DFT results

amorphous AlOF model, ligand transfer F* + B(CH3)3 → CH3* + BF(CH3)2, which hands CH3 to a top Al atom (originally bonded to 4 F and 2 O), 1.39 nm² cell by r2SCAN+rVV10 (remark: one site of one small amorphous model; the starting site has a lower form) → carbon-aluminum distance in the transition-state geometry, for the bond that forms 2.06 Å, boron-fluorine distance in the transition-state geometry, for the bond that forms 1.60 Å, r(B-C) at the TS, bond broken 2.01 Å, minimum possible magnitude of the TS imaginary frequency 234 cm⁻¹
clean AlN(000-1)-(2×2) with Al adatoms, reaction C3H8(g) → CH(CH3)2* + H* (dissociative adsorption; CH(CH3)2 goes to the Al adatom and H to the N rest atom) at an adatom and the nearest rest atom (bare Al and bare N), 1.00 nm² cell by r2SCAN+rVV10 → TS distance between the C and Al atoms that become bonded 2.25 Å, TS distance between the H and N atoms that become bonded 1.38 Å, d(C–H) at the TS (bond cleaved) 1.48 Å, lower bound on ν$_{imag}$ at the transition state 1435 cm⁻¹